First-principles data

When the reaction Cl* + H* → HCl(g) (recombinative desorption) at two neighbouring top atoms (Al-Cl and Al-H) on (0001) surface of AlN, hydrogen-terminated away from the reaction site (three out of four top-layer atoms carry H, 1.00 nm² simulation cell) is calculated with ωB97M-V//r2SCAN+rVV10 (remark: not checked against measurements), the reaction energy (to the separated products) is 4.60 eV.